Simulation summary

formula  case  theory  remark  result
the reaction MoOCl4* → MoOCl3* + Cl* on Mo(110) precovered with 5.3 O per nm²  1.12 nm² cell  RPBE//rev-vdW-DF2  the layer rearranges into a higher form than its reference, and a lower one may exist; an adsorbed state may be short-lived; it may split as it lands; the top lies below the separated reactants or products  activation barrier from the adsorbed reactant -0.01 eV
reaction tmm* → CH2C(CH)CH2* + H* on Ru(10-11)  tmm: trimethylenemethane  r2SCAN+rVV10//rev-vdW-DF2  the same calculation in rev-vdW-DF2 missed its lab check  activation barrier from the adsorbed reactant 0.49 eV
splitting of adsorbed SiBr2I into adsorbed SiBr2 and one iodine adatom on the silicon-terminated (10-11) plane of hexagonal MoSi2  -  rev-vdW-DF2  this method missed its lab check; the surface itself rearranges  activation barrier from the adsorbed reactant 0.09 eV
the reaction Rh(CH2CHCH2)3* → Rh(CH2CHCH2)2* + CH2CHCH2* on Rh(211)  -  RPBE//rev-vdW-DF2  it probably has a faster way to split; DFT didn't follow the whole path  activation barrier from the adsorbed reactant 0.31 eV; energy of the transition state relative to the gas-phase reactant -1.38 eV
hydrogen transfer from adsorbed CH3CCH to the N-terminated ε-TaN(10-11) surface to form adsorbed CH3CC  -  r2SCAN+rVV10//rev-vdW-DF2  the same calculation in rev-vdW-DF2 missed its lab check  activation barrier from the adsorbed reactant 1.47 eV; energy of the transition state relative to the gas-phase reactant -2.41 eV
loss of one F atom from adsorbed Al(C2H5)F to the Al/Ni-terminated NiAl(110) surface, leaving Al(C2H5)* and F*  -  optB88-vdW//rev-vdW-DF2  the same calculation in rev-vdW-DF2 missed its lab check; the top lies below the separated reactants or products  activation barrier from the adsorbed reactant 0.70 eV
dissociation step *Ir(CH2CHCH2)(CO)3 → *Ir(CO)3 + *CH2CHCH2 on the (110) facet of IrAl terminated by both Al and Ir  -  RPBE//rev-vdW-DF2  -  activation barrier from the adsorbed reactant 0.27 eV; energy of the transition state relative to the gas-phase reactant -1.42 eV
CCHCHO* dissociation to CHCHC* + O* at the (111) surface of iridium  -  r2SCAN+rVV10//rev-vdW-DF2  the same calculation in rev-vdW-DF2 missed its lab check  activation barrier from the adsorbed reactant 1.61 eV
dissociation of adsorbed CH3O into HCHO* and H* on Si-terminated TaSi2(10-12)  -  optB88-vdW//rev-vdW-DF2  the same calculation in rev-vdW-DF2 missed its lab check  activation barrier from the adsorbed reactant 1.61 eV
the reaction cyclo[CH(SiH2)CHCHCHCH]* → (Cp)* + SiH2* on Si-terminated C54-TiSi2(111)  -  rev-vdW-DF2  this method missed its lab check  activation barrier from the adsorbed reactant 0.35 eV
CH4* dissociation to CH3* + H* at the (111) surface of copper  -  optB88-vdW//rev-vdW-DF2  the same calculation in rev-vdW-DF2 missed its lab check  activation barrier from the adsorbed reactant 1.61 eV; energy of the transition state relative to the gas-phase reactant 1.45 eV
N(CH3)2* → CH3NCH2* + H* on the Al-terminated θ-CuAl2(001) surface  -  r2SCAN+rVV10//rev-vdW-DF2  the same calculation in rev-vdW-DF2 missed its lab check; the barrier may be too low, as DFT didn't follow the whole path  activation barrier from the adsorbed reactant 1.19 eV